DFT results

orthorhombic Co3Fe8Ni3Pt2 (#38), -0.8% biaxial strain parallel to (100) by PBEsol -> longest Co–X distance (X = first-shell neighbor) 2.608 Å, strain perpendicular to the (100) plane 0.732 %
CoPSe (P21/c), +2.4% biaxial strain in the (100) plane by HSE06 -> longest Co–X distance (X = first-shell neighbor) 2.434 Å, strain perpendicular to the (100) plane -0.707 %
monoclinic Co3Ni4Pd (#12), at 10 GPa by PBEsol -> longest Co–X distance (X = first-shell neighbor) 2.586 Å, (V − V0)/V0 -3.926 %
W2CoIr (Pmma), -0.75% biaxial strain in the (010) plane by r2SCAN -> longest Co–X distance (X = first-shell neighbor) 2.739 Å, strain perpendicular to the (010) plane 0.498 %